DFT results

## AlN with dual cation substitution by Mg (12.5%) and Ge (12.5%) in the layered-hexagonal (h-BN-type) phase, layers held planar, zero stress, one Al36Mg6Ge6N48 special quasirandom structure (SQS)
LDA results
remark: not checked against measurements
energy difference from the wurtzite phase, E − E_wurtzite: 197.9 meV per formula unit

## Mn-substituted ZnO in the zinc blende structure, with a Mn cation site fraction of 16.7%, zero stress, one Zn40Mn8O48 special quasirandom structure (SQS)
r2SCAN results
remark: not checked against measurements; a structure has almost no gap, so the k-mesh may be too coarse; an electronic state is unsure
energy difference from the wurtzite phase, E − E_wurtzite: 17.0 meV per formula unit

## (Li, Al)-codoped ZnO in the rocksalt structure (8.33% and 8.33% of cation sites, respectively), zero stress, one Zn40Li4Al4O48 special quasirandom structure (SQS)
LDA results
remark: the same calculation in r2SCAN+rVV10 missed its lab check
energy difference from the wurtzite phase, E − E_wurtzite: 122.0 meV per formula unit

## zinc blende Al0.67Sc0.33N co-doped with 2.08% Ca and 2.08% Ti on the cation sites, zero stress, one Al30Sc16TiCaN48 special quasirandom structure (SQS)
HSE06 on r²SCAN+rVV10 geometries results
remark: not checked against measurements
energy difference from the wurtzite phase, E − E_wurtzite: 121.3 meV per formula unit

## (Mg, W)-codoped GaN in the rocksalt structure (12.5% and 4.17% of cation sites, respectively), zero stress, one Ga40Mg6W2N48 special quasirandom structure (SQS)
HSE06 on r²SCAN+rVV10 geometries results
remark: the same calculation in r2SCAN+rVV10 missed its lab check
energy difference from the wurtzite phase, E − E_wurtzite: 681.8 meV per formula unit

## GaN with dual cation substitution by Li (2.08%) and Si (4.17%) in the layered-hexagonal (h-BN-type) phase, layers held planar, zero stress, one Ga45Si2LiN48 special quasirandom structure (SQS)
LDA results
remark: not checked against measurements
energy difference from the wurtzite phase, E − E_wurtzite: 463.1 meV per formula unit

## AlN with dual cation substitution by Li (4.17%) and Si (8.33%) in the layered-hexagonal (h-BN-type) phase, layers held planar, zero stress, one Al42Si4Li2N48 special quasirandom structure (SQS)
r²SCAN+rVV10 results
remark: not checked against measurements
energy difference from the wurtzite phase, E − E_wurtzite: 226.5 meV per formula unit

## (Mg, Ge)-codoped AlN in the rocksalt structure (16.7% and 16.7% of cation sites, respectively), zero stress, one Al32Mg8Ge8N48 special quasirandom structure (SQS)
r²SCAN+rVV10 results
remark: this method missed its lab check
energy difference from the wurtzite phase, E − E_wurtzite: 331.5 meV per formula unit

## GaN with dual cation substitution by Ca (25%) and Ge (25%) in the layered-hexagonal (h-BN-type) phase, layers held planar, zero stress, one Ga24Ca12Ge12N48 special quasirandom structure (SQS)
LDA results
remark: not checked against measurements
energy difference from the wurtzite phase, E − E_wurtzite: 311.1 meV per formula unit

## layered hexagonal phase of Zn0.67Mg0.33O with indium on 12.5% of the cation sites and a compensating cation-vacancy concentration of 6.25% of those sites, constrained to stay flat, zero stress, one Zn23Mg16In6O48 special quasirandom structure (SQS)
HSE06 on r²SCAN+rVV10 geometries results
remark: not checked against measurements
energy difference from the wurtzite phase, E − E_wurtzite: 6.2 meV per formula unit

## rock salt GaN with P on 4.17% of the anion sites, Ga48P2N46 supercell, zero stress
HSE06 on r²SCAN+rVV10 geometries results
remark: the same calculation in r2SCAN+rVV10 missed its lab check
energy difference from the wurtzite phase, E − E_wurtzite: 975.9 meV per formula unit

## (Ga, La)-codoped AlN in the rocksalt structure (12.5% and 12.5% of cation sites, respectively), zero stress, one Al36Ga6La6N48 special quasirandom structure (SQS)
LDA results
remark: the same calculation in r2SCAN+rVV10 missed its lab check
energy difference from the wurtzite phase, E − E_wurtzite: 408.0 meV per formula unit

## zinc blende GaN with Cr on 16.7% of the cation sites, stress-free, one quasi-random Ga40Cr8N48 cell
PBEsol results
remark: not checked against measurements; a structure has almost no gap, so the k-mesh may be too coarse
energy difference from the wurtzite phase, E − E_wurtzite: -14.3 meV per formula unit

## germanium-doped zinc blende Zn0.67Mg0.33O, 4.17% of cation sites, with vacancy compensation on 4.17% of cation sites, zero stress, one Zn28Mg16Ge2O48 special quasirandom structure (SQS)
HSE06 on r²SCAN+rVV10 geometries results
remark: not checked against measurements
energy difference from the wurtzite phase, E − E_wurtzite: 46.7 meV per formula unit

## rock salt AlN with Mg on 16.7% of the cation sites and Sn on 16.7% of the cation sites, stress-free, one quasi-random Al32Mg8Sn8N48 cell
HSE06 on r²SCAN+rVV10 geometries results
remark: the same calculation in r2SCAN+rVV10 missed its lab check
energy difference from the wurtzite phase, E − E_wurtzite: 295.5 meV per formula unit

## layered hexagonal ZnS alloyed with Cd (50% of the cation sublattice), flat layers imposed, zero stress, one Zn24Cd24S48 special quasirandom structure (SQS)
HSE06 on r²SCAN+rVV10 geometries results
remark: not checked against measurements
energy difference from the wurtzite phase, E − E_wurtzite: 265.9 meV per formula unit